First-principles data

- Ag₄Ca₃In₂ (space group C2/m): DFT-PBEsol formation energy -0.34 eV atom⁻¹